Calculated properties

* C4H7N3Te2 (#14): r2SCAN+rVV10 (remark: doubtful: the cells may differ in a second way, such as a distortion that only some of them made, so their differences needn't come from the stated change) direction-averaged hole mass mh (harmonic mean) 0.926 m0
* C18H10Cl2As2 (P21/c): HSE06+D3 (remark: doubtful) direction-averaged hole mass mh (harmonic mean) 8.122 m0
* P8Se11S (P1): r2SCAN+D3(BJ) (remark: doubtful) direction-averaged hole mass mh (harmonic mean) 1.533 m0
* Ag2SiS3 (P21/c), +2% uniaxial strain along [010]: r2SCAN meta-GGA direction-averaged hole mass mh (harmonic mean) 1.880 m0, strain energy 0.977 meV per atom, uniaxial stress σ (positive in tension) 0.744 GPa
* Ca2 F2 Te1 (#164), (11-20)-plane biaxial strain: -1%: DFT (PBEsol) (remark: doubtful) direction-averaged hole mass mh (harmonic mean) 0.580 m0
* C1 O2 (#167), pressure: 1 GPa: r2SCAN+D3(BJ) (remark: doubtful) direction-averaged hole mass mh (harmonic mean) 4.154 m0
* Al3N2As (Cmc21), +2.25% biaxial strain in the (001) plane: DFT (PBEsol) direction-averaged hole mass mh (harmonic mean) 0.980 m0, strain energy 12.07 meV per atom, half-trace of the in-plane stress tensor (compression negative) 6.198 GPa
* C5H4N2O2 (#11), -1% uniaxial deformation along [010]: HSE06+D3 (remark: doubtful) direction-averaged hole mass mh (harmonic mean) 6.625 m0
* C7H4BrNSe (#4): rVV10 (remark: doubtful) direction-averaged hole mass mh (harmonic mean) 5.074 m0
* Sc2Te2ClBr (Cm): r2SCAN+rVV10+SOC direction-averaged hole mass mh (harmonic mean) 0.729 m0
* Al4 As4 S1 Zn1 (#160), -3.6% equibiaxial strain in (0001), other strain components zero: r2SCAN meta-GGA direction-averaged hole mass mh (harmonic mean) 0.358 m0, strain energy 36.36 meV per atom, half-trace of the in-plane stress tensor (compression negative) -7.828 GPa
* ordered Mg0.5Hg0.5Te (#38): optB86b-vdW direction-averaged hole mass mh (harmonic mean) 0.121 m0